Calculations on monoclinic CaAgZn11 [C2/m, no. 12] with r²SCAN yield an electronic DOS at the Fermi energy of 0.34 per eV per atom.